Calculated properties

compound; symmetry; system; method; remark; result
bare Rh(111) slab; -; "F atom (bonded to 3 Rh of the surface; one of 2 alike) of reacted F2 (split into 2 × F (on Rh)), adsorbed at a surface density of 1.01 × 10¹⁴ per cm²"; RPBE ΔSCF on r2SCAN+rVV10 geometries; "not checked against measurements; other products may be lower"; F 1s BE shift vs. F bound to F in F₂(g), with the adsorbate-free surface's work function added -8.97 eV
low quartz (silicon dioxide); -; Nᵢ defect, total spin moment of 0 μB in the -1 charge state and 1 μB in the -2 charge state, with a metastable structure in the -1 charge state; HSE; "a lower electronic state was found; one charge is never the lowest (negative U); one vibration describes it poorly; from an extrapolated curve; such values missed their lab check"; Huang–Rhys factor S for relaxation in charge state -2 from the geometry of charge state -1 130
monoclinic hafnium dioxide; -; V_O defect, O site with Hf coordination number 3 and average bond distance 2.08 Å, supercell moment 1 μB for charge +1, 0 μB for charge 0, metastable atomic arrangement for charge 0; HSE; such barriers missed their lab check, and real ones can be far lower; "classical electron trapping barrier from configuration-coordinate potential energy curves, defect charge +1 before capture 0.11 eV; non-radiative electron-capture barrier by Marcus theory, starting from charge state +1 0.08 eV"
a-InGaZnO₄ slab with 6.9 surface OH per nm²; -; "reaction O-[C3H9Si]* + MoO2Cl2 → O-MoO2Cl* + [C3H9Si]Cl at a full inhibitor layer of (dimethylamino)trimethylsilane (bound by SiMe3(NMe2) + H* → SiC3H9* + C2H7N; 3.4 per nm²), less one molecule per cell,, in-plane cell area 1.16 nm², pressure of the gas 10 Pa"; transition-state theory on optB88-vdW//r2SCAN+rVV10; "not checked against measurements; an unconfirmed saddle; one patch of a glass that a learned potential made; other bonds change too; the slab has a lower form; with estimated vibrations"; log10 k_fwd (k_fwd in s⁻¹, adsorbed reactant) at 400 °C -1.2
reaction Ru(cymene)* + O* → Ru(cyclo[C(CH(CH3)2)CHCHC(CH2)CHCH])* + OH* on Ru(0001); -; cymene: p-cymene; optB88-vdW//rev-vdW-DF2; "the same calculation in rev-vdW-DF2 missed its lab check; no saddle, and the path may rise further"; forward barrier on the proposed reaction coordinate, measured from the reactants adsorbed apart from each other 1.49 eV
the reaction CH3C(CH3)NH* → CH3C(CH3)N* + H* on Mo(110); -; -; RPBE//rev-vdW-DF2; not checked against measurements; ΔE of reaction with adsorbates at infinite separation -1.10 eV
monoclinic-phase (001) HfO₂ on top of a-SiO₂; -; "Si atom (bonded to 4 O at 1.57 to 1.83 Å; 3.2 Å from the defect's centre; 1.8 Å into the amorphous SiO2 from the interface) at an O vacancy (charge +2; 0.5 Å into the monoclinic HfO2 from the interface) in a stack"; r2SCAN ΔSCF on HSE06 geometries; "atoms' shifts narrowly missed their lab check; one small model of the interface; atoms move off their sites; the frozen core made Si's shifts 12% too large in test molecules"; EB(Si 2p, with defect) − EB(Si 2p, same atom without defect) 1.15 eV
dipolar dissociation (DD) channel e⁻ + PH₂(SH) → [SH]⁻ + [PH₂]⁺ + e⁻ (gas phase); -; -; CCSD(T)//ωB97X-D3(BJ); not checked against measurements; thermochemical threshold Eth(0 K) 10.28 eV
aqueous conversion of [Zn(C3H2O4)2(H2O)]²⁻ (trigonal bipyramidal, singlet, ligand bound by 4 carboxyl O) to [Zn(C3H2O4)2(H2O)2]²⁻ (trigonal bipyramidal, singlet, ligand bound by 3 carboxyl O); -; "balanced by liquid water; ligand, in any protonation state: malonate"; ωB97M-V/SMD//B3LYP-D4 with 12 explicit outer waters and a learned potential's vibrations; "not checked against measurements; unsure by about 10 kJ/mol"; standard free energy change ΔG° at 25 °C 20.0 kJ mol⁻¹
c-silicon; -; Nᵢ–N_Si center, ground-state configuration in each charge state; HSE; -; "ΔEf (q = 0) at a hydrostatic volume change ΔV/V0 = -1.5% -191 meV; ΔEf (q = 0) at a hydrostatic volume change ΔV/V0 = +1.5% 183 meV; ΔEf at -2% biaxial strain in the (001) plane, lowest-energy defect orientation, q = 0 -496 meV; ΔEf at +2% biaxial strain in the (001) plane, lowest-energy defect orientation, q = 0 -8 meV; ΔE_form (-1% strain, uniaxial stress ∥ [110], q = 0, most stable orientation) -139 meV; ΔE_form (+1% strain, uniaxial stress ∥ [110], q = 0, most stable orientation) -31 meV"
beta-Si3N4; P63/m; interstitial N, charge -2, spin 1/2, about C1 symmetry, nucleus: Si with 5 N at 1.77 to 1.86 Å, 1.79 Å from the atom with the most spin; HSE; "this charge is never the stable one; the isotropic part lacks core polarization"; "²⁹Si isotropic hyperfine coupling constant 42.3 MHz; ²⁹Si anisotropic hyperfine parameter b (with A∥ = a + 2b) -3.42 MHz"
Cu(111) (bare) versus SiOCH, represented by methylated amorphous SiO₂ with 2.8 Si–CH₃ and 1.4 OH per nm²; -; "initial uptake of RuO4 after the inhibitor acetic acid (100 Pa; a layer with a one-molecule gap in each cell wherever it stays, which leaves SiOCH with none), precursor partial pressure 10 Pa"; transition-state theory on rev-vdW-DF2//r2SCAN+rVV10 (no better than guessing on published processes); "this method missed its lab check on sticking probabilities; first steps on ideal surfaces, not a film's selectivity; one patch of a glass that a learned potential made; the slab may have a lower form; this approach missed its lab check on selectivity; uptake on Cu(111) is rough; uptake on SiOCH may be too low"; "log10 of the uptake rate ratio of Cu(111) to SiOCH at 150 °C 13.8; log10 of the uptake rate ratio of Cu(111) to SiOCH at 350 °C 10.6"
rhodium aluminide; #221; free-standing 1.05 nm thick (110) film, 5 atomic planes, ordered array of 8 N adatoms per nm² on the upper surface; PBEsol on rescaled r2SCAN geometries; functionals differ widely on its moments; largest local magnetic moment on any atom 0.00 μB
the reaction SiF3* → SiF2* + F* on Si/Ti-terminated C54-TiSi2(131) (axes a < b < c); -; -; r2SCAN+rVV10//rev-vdW-DF2; the same calculation in rev-vdW-DF2 missed its lab check; activation barrier relative to the adsorbed reactant 0.19 eV
the first transition state in the aqueous cleavage of the Si-C bond of SiF3-CH3 (a cluster model of a low-k organosilicate) by water; -; "3 further explicit waters, in pure water, associative path; at this point: Si-O forms"; ωB97M-V/SMD//B3LYP-D4; -; "Si(central)–C(leaving) Wiberg index 0.82; IAO-derived charge of the silicon center 1.96 e; IAO atomic charge on the departing C atom -0.94 e; Wiberg bond index of the forming Si–O bond 0.25"
free pair of neutral sulfur and molybdenum atoms; -; lowest state found, E(AB) − E(A) − E(B); scalar-relativistic ωB97M-V; not checked against measurements; "pair interaction energy at an interatomic distance of 0.5 Å 1245.7 eV; pair interaction energy at an interatomic distance of 0.6 Å 716.8 eV; pair interaction energy at an interatomic distance of 0.7 Å 441.2 eV; pair interaction energy at an interatomic distance of 0.8 Å 279.1 eV; pair interaction energy at an interatomic distance of 0.9 Å 176.1 eV; pair interaction energy at an interatomic distance of 1 Å 109.8 eV"
solid Co(C13H14) (C13H14 has SMILES c1c[cH-]c(CCCc2ccc[cH-]2)c1); -; molecular crystal, space group Pc, 2 formula units per primitive cell; r2SCAN+rVV10//rev-vdW-DF2; the same calculation in rev-vdW-DF2 missed its lab check on differences between like compounds; "E_sub (no ZPE or thermal corrections) 110.0 kJ mol⁻¹; approximate solid-to-gas enthalpy change at 298 K (static energy change − 2RT) 105.0 kJ mol⁻¹"
4H-SiC; P63mc; F on C's site, in its lowest form at each charge; r²SCAN; "its two charges lie on unlike sites or axes; not checked against measurements"; "charge-state transition level (3+/+) referenced to the VBM 0.66 eV; pressure coefficient of the energy separation from the VBM up to the (+3/+1) level -1 meV/GPa; pressure coefficient of the (+3/+1) transition level relative to the conduction band, as depth below the CBM 3 meV/GPa"
tungsten; #229; free-standing 0.46 nm thick (111) film, [101̄] transport, 5 ML slab, 300 K; RPBE on rescaled r2SCAN geometries; "not checked against measurements; very sensitive to the Fermi level"; "ballistic-limit G/W (chemical potential shift Δμ = -0.2 eV) 4.29 G₀/nm; ballistic-limit G/W (chemical potential shift Δμ = -0.1 eV) 4.06 G₀/nm; ballistic-limit G/W (chemical potential shift Δμ = +0.1 eV) 1.44 G₀/nm; ballistic-limit G/W (chemical potential shift Δμ = +0.2 eV) 2.42 G₀/nm"
elementary step AlH(CH₃)₂I* + TaI₄* → Al(CH₃)₂I* + TaHI₄* on Al-terminated Al₃Ta(110); -; -; RPBE//rev-vdW-DF2; this method puts whole depositions too far uphill; ΔE of reaction with adsorbates at infinite separation 0.13 eV
AlB2-type scandium diboride; -; -; rev-vdW-DF2; -; "highest phonon wavenumber, LO-TO splitting not included 782 cm⁻¹; ZPE 0.090 eV/atom; S_vib at 298 K per mole of formula units 33.4 J/(mol K)"
amorphous Al2O3 with 7.2 F per nm²; -; In atom (bonded to 3 C, and to F of the surface) of intact adsorbed InMe3, coverage 0.90 per nm²; HSE06 ΔSCF on r2SCAN+rVV10 geometries; "its lab check passed, but had no case like this; one small patch, and a learned potential made the glass; the surface is metastable, as it has a lower form; its calibration, in a metal, may not carry over; at best metastable, as a reacted form is lower; a bond of the surface opens"; In 3d5/2 core-electron binding energy (CEBE) from the adsorbate-free substrate's vacuum level on a scale anchored to one measured line 452.14 eV
bare TiN(100) slab; -; "reaction [C5H4N]* + MoO2Cl2 → Cl* + [C5H4N]MoO2Cl* at a full inhibitor layer of pyridine (bound by pyridine → C5H4N* + ½ H2; 4.5 per nm²), less one molecule per cell,, surface cell area 1.78 nm²"; optB88-vdW//r2SCAN+rVV10; "not checked against measurements; from a constrained structure, not a true saddle; the top may be a constrained point on the way into the layer"; ETS − E(separated reactants) -0.50 eV
the aqueous cleavage of the Hf-O bond of Hf(OH)3-OAl(OH)2(H2O) (a cluster model of doped or mixed HfO2) by OH⁻; -; 3 further explicit waters, etchant at 1 mol/L, hydrolysis; ωB97M-V/C-PCM//B3LYP-D4; "this method missed its lab check; includes the metal's uptake of water; the metal may hold too few waters; forms with a further bridge, which can be much lower, were left out"; "Gibbs free energy of the reactant complex relative to the separated reactants at 25 °C -147.0 kJ mol⁻¹; Gibbs free energy of activation for Hf–O bond cleavage at 25 °C relative to the separated reactants -95.3 kJ mol⁻¹; ΔG of the product complex vs. separated reactants (25 °C) -147.4 kJ mol⁻¹"